Computed values

According to GGA-PBEsol, platinum (Pt) has a B0 of 291 GPa. As measured, it has a bulk modulus of 278.3 GPa (298 K, isothermal).
At the PBE+D3(BJ) level, the SiPb (11-20) surface [P6_3mc, hexagonal] (6.6 Å slab) shows a work function Φ of 4.73 eV.
According to GGA-PBEsol, ordered BaTe0.5S2.5 [Cmm2, orthorhombic] has a vt (polycrystal) of 2.456 km/s and a θD from elastic constants of 277.8 K.
According to DFT-LDA, a neutral In interstitial in In4Ga3AlN8 [P3m1] (48-atom cell) (remark: doubtful: the cell, or its vacuum, may be too small for this result) has a total magnetization of the cell of 0.084 Bohr magnetons and a maximum atom-resolved spin moment of 0.018 Bohr magnetons.
At the GGA-PBEsol level, the point defect Ag_Cd (site 2 of 3) in BaCd11 [I4_1/amd, tetragonal] (on 1 of 22 sublattice sites) (remark: doubtful: the average over energy may be far from the value at the Fermi level itself, and can even change the other way) shows a density of states within about 0.4 eV of the Fermi energy of 0.238 states/eV per atom.
According to GGA-PBEsol, α-ditantalum carbide [P-3m1, trigonal] has a lattice parameter along the a axis of 3.096 Å and a unit cell dimension c of 4.922 Å. Measurements on Ta2C (P-3m1) find a = 3.091 Å (α, hexagonal).
At the GGA-PBEsol level, the (10-10) surface of PtAu [R-3m] (4.9 Å film) shows a density of states within about 0.2 eV of the Fermi energy of 0.988 states/eV per atom.
According to GGA-PBEsol, the point defect As_Te in TiRuTe [F-43m, cubic] (on 1 of 8 sublattice sites) has a substitution energy of 0.41 eV.
At the r²SCAN level, ordered Ge0.5Si0.5O2 [P2_1/c, monoclinic] (remark: doubtful: it includes the strain energy of another functional's geometry) shows an E_f of -2.37 eV/atom.
At the PW91 level, the point defect Zn_In (4-fold site) in TlIn3SbBi3 [Amm2, orthorhombic] (x_Zn = 8.33%) shows a density of states within about 0.4 eV of the Fermi energy of 0.430 states/eV per atom.
At the r²SCAN level, the D022 NbPd3 (100) surface (7.8 Å slab) shows a calculated bandgap energy of 0.00 eV.
According to PBE+D3(BJ), an isolated sheet of Hf2ZrTiS8 [C2/m, monoclinic] (1 layer thick) has an average nearest-neighbor distance of 2.495 Å, a thickness excluding van der Waals radii of 2.980 Å, a lattice parameter along the a axis of 3.571 Å and a unit-cell parameter b of 12.34 Å.